First-principles data

1. amorphous SiO2 of low density, one CO2 molecule, at one cell's lowest site, centred 2.93 Å from the nearest atom of the undisturbed glass, closest contact C to O 2.94 Å: rev-vdW-DF2 on r²SCAN+rVV10 geometries (remark: not checked against measurements; the glass is a bond-switching model) solution energy E_sol (gas-phase reference, negative = bound) -0.36 eV
2. organosilicate glass (SiCOH) with two methyl groups to three Si (modelled as Si27C18O45H54), one HF molecule, at one cell's lowest site, centred 2.12 Å from the nearest atom of the undisturbed glass, closest contact H to O 1.59 Å: PBE0-D3(BJ) on r²SCAN+rVV10 geometries (remark: not checked against measurements; the glass is a bond-switching model) solution energy E_sol (gas-phase reference, negative = bound) -0.44 eV